First-principles data

Q: What does GGA-PBEsol give for the (116) surface of LaFe2Si2 [I4/mmm] (no spin)?
A: The surface energy is 1.91 J/m².